tetragonal Cu2GaAl3 intermetallic (space group P-4m2) by DFT-r2SCAN → theoretical band gap 0.00 eV
Cs2NaAl3F12 (space group R-3m), (01-12) surface, ending in 2 F over F, from the bulk band edges by DFT-HSE06 → electron affinity 0.90 eV
monoclinic Y5Ir2O12 (yttrium iridium oxide) (space group C2/m), (100) facet, terminated by 2 Y, with 2 O beneath by DFT-r2SCAN → outer atoms move out from slab middle (Y) -0.32 Å
beta-lithium boronitride, N-on-B antisite defect by r2SCAN with HSE06 band edges → unpaired electrons (charge -4) 0.00